r²SCAN gives GdBi2O4Cl [P4/mmm] (at 300 K) a median speed (heat carriers along the worst direction) of 0.83 km/s and a median lifetime (heat carriers along the worst direction) of 22 ps.